Simulation summary

Q: What does DFT (r2SCAN) give for monoclinic YTiIrO6 (C2/c)?
A: The theoretical band-gap energy is 0.42 eV.